Calculated properties

Crystal & Theory & Remark & Result \\
\hline
amorphous Hf0.6Ta0.4O2.2 on 4H-SiC & r2SCAN & a learned potential made the glass & volumetric mass density of the gate dielectric 7.970 g/cc; optical dielectric constant of the insulator 3.970 \\
CuInS$_{2}$ (101) [I-42d] deposited on ZnSiAs$_{2}$ (101) [I-42d], coincidence cell 2 & r2SCAN+rVV10 & - & W$_{sep}$ 0.86 J/m²; closest approach of atoms across the junction 2.32 Å; interface dipole Δ 0.27 eV \\
WSi$_{2}$/Si (111) metal-semiconductor junction, with Cl segregation & r2SCAN & - & interface energy 1.54 J/m² \\
Na (110)–MoB (110) interface & r2SCAN+rVV10 & - & W$_{sep}$ 1.43 J/m²; work of adhesion (limited to the metal's work of cohesion) 0.53 J/m²; contact angle (CA) 0 degrees; interfacial distance 2.19 Å \\
Hf$_{2}$Te (001) [C2/m] on a HfS$_{2}$ (0001) [P-3m1] substrate & r2SCAN+rVV10 with HSE06 band edges & this method failed a lab check: a barrier's change between two metals on one substrate & electron injection barrier 0.23 eV; hole injection barrier 1.62 eV \\
GaN–a-InLuO$_{3}$ interface & r2SCAN with hybrid band edges & a learned potential made the glass; this method failed a lab check: barrier for electrons & electron tunneling barrier -0.685 eV \\
4H-SiC–a-B$_{0.6}$Mg$_{0.4}$O$_{1.3}$ interface & r2SCAN & a learned potential made the glass & volumetric mass density of the gate dielectric 2.072 g/cc; optical dielectric constant of the insulator 2.186 \\
Sn$_{2}$S$_{3}$ (001) [Pnma]/MgS (100) [Fm-3m] junction & r2SCAN+rVV10 with HSE06 band edges & - & valence band step from the substrate to the film 0.67 eV; conduction band step from the substrate to the film -1.94 eV \\
Fm-3m MgO(100) on Im-3m W(100) & r2SCAN+rVV10 & an idealized interface; this method failed its lab check & inverse interfacial capacitance density at fixed ionic positions -0.2 m²/F; EOT increase with ions held fixed -0.1 Å \\
Ag$_{2}$F (01-11) [P-3m1] deposited on Cu$_{2}$SiS$_{3}$ (010) [Cc] & r2SCAN+rVV10 & this method failed a lab check: work of separation & W$_{sep}$ 1.07 J/m² \\
RuAl (110) [Pm-3m] deposited on YSe (100) [Fm-3m] & r2SCAN+rVV10 & - & W$_{sep}$ 2.23 J/m²; d$_{min}$ (film–substrate) 2.58 Å; work function of the film minus that of the substrate 2.08 eV \\
InAs–a-GeO$_{2}$ interface & dielectric-dependent PBE0 & a learned potential made the glass; this method failed its lab check & computed electronic band gap of the insulating layer 6.645 eV \\